DFT (r2SCAN) predicts that C replacing N (site 4 of 4) in AlGa3In2N6 (space group R3) (1 of 12 replaced) has a substitution energy of 3.40 eV.